compound & space group & case & functional & remark & result \\
\hline
Mg4S2SeTe & Cm & - & GGA-PBEsol & - & me* 0.23 m₀ \\
KCuCl2 & R-3m & -1% biaxial strain in the (0001) plane & r²SCAN & - & energy relative to the unstrained structure 0.215 meV atom⁻¹; avg. in-plane stress (+ = tension) -0.098 GPa \\
AgHgPO4 & Pc & - & r²SCAN & doubtful: two programs disagree under PBEsol & a 5.514 angstrom \\
Ag2SnF6 & P-31m & - & SG4 & - & lowest Γ-point phonon frequency excluding acoustic modes (imaginary reported as negative) 29.05 1/cm \\
MoVS4 & P-6m2 & - & r2SCAN+rVV10+SOC & - & net spin moment 0.16 μB/atom \\
Y2Cu2Zn & Immm & - & OFR2 & doubtful: it includes the strain energy of another functional's geometry & E_form -0.28 eV atom⁻¹ \\
CaAl2B2O7 & R32 & - & GGA-PBEsol & - & me* 0.54 m₀ \\
WC-type ZrTe & - & - & AM05 & - & lowest Γ-point phonon frequency excluding acoustic modes (imaginary reported as negative) 208.1 1/cm \\
La2PdCuGe2 & P-6m2 & +2.4% uniaxial strain along [1-100], other dimensions held & SevenNet-0 (machine-learned potential) & - & energy relative to the unstrained structure 4.780 meV atom⁻¹; σ (uniaxial, tension positive) 2.766 GPa \\
CuPSe & Pmn2_1 & - & GGA-PBEsol & without LO-TO splitting & highest-frequency Γ mode without LO–TO splitting 363 1/cm \\
NbNi5 & F-43m & at 4 GPa & HSE & - & calculated VBM–CBM gap 0.00 eV \\
AgTlGeBr6 & P312 & - & r²SCAN & - & density 4.795 g cm⁻³; mean nearest-neighbor separation 2.634 angstrom; a 7.040 angstrom; unit-cell parameter c 6.973 angstrom; average Br-site bond length (first coordination sphere) 2.511 angstrom \\